Computed values

## Cr3GeLi3O8 in R-3m, #166
HSE06 hybrid DFT results
calculated least direct gap: 5.05 eV

## CrMgO5Si in C2/c, #15
HSE06 hybrid DFT results
calculated least direct gap: 1.75 eV

## GaGe2LaO7 in P21/c, #14
r2SCAN meta-GGA results
calculated least direct gap: 3.98 eV

## CN2Nd2O2 in P-3m1, #164
HSE06 hybrid DFT results
remark: 4f levels left out
calculated least direct gap: 4.97 eV

## Na7O2BrCl2 in I4/mmm
r2SCAN meta-GGA results
calculated least direct gap: 2.64 eV

## BaFeNa2O8V2 in C2/m, #12
HSE06 hybrid DFT results
calculated least direct gap: 2.31 eV

## CoO8Se2Sr in R-3, #148
r2SCAN+U results
calculated least direct gap: 3.64 eV

## Tl2AcBiS4 in P2/m
HSE06 hybrid DFT results
calculated least direct gap: 1.61 eV
calculated band gap with spin-orbit coupling: 0.72 eV
calculated least direct gap with spin-orbit coupling: 1.01 eV

## F2HK3 in Immm, #71
HSE06 hybrid DFT results
calculated least direct gap: 5.95 eV
calculated band gap with spin-orbit coupling: 5.37 eV

## Ag4F5Na in I4/m, #87
HSE06 hybrid DFT results
calculated least direct gap: 1.89 eV
calculated band gap with spin-orbit coupling: 1.75 eV

## tetragonal MnO3Si garnet
HSE06 hybrid DFT results
calculated least direct gap: 4.18 eV

## AgBiSe3Sn in P21/m, #11
r2SCAN+rVV10 results
calculated least direct gap: 1.09 eV
calculated band gap with spin-orbit coupling: 0.71 eV

## AgMgRbSe2 in Cmme, #67
r2SCAN+rVV10 results
calculated least direct gap: 2.35 eV

## Al2CaGeO6 in R-3, #148
HSE06 hybrid DFT results
calculated least direct gap: 6.71 eV
calculated band gap with spin-orbit coupling: 6.61 eV

## Ag2CeK2Se4 in C2/m, #12
HSE06 hybrid DFT results
calculated least direct gap: 1.38 eV
calculated band gap with spin-orbit coupling: 1.01 eV
calculated least direct gap with spin-orbit coupling: 1.27 eV

## Ba2CaN4W in Pmmn, #59
r2SCAN meta-GGA results
calculated least direct gap: 1.90 eV
calculated band gap with spin-orbit coupling: 1.70 eV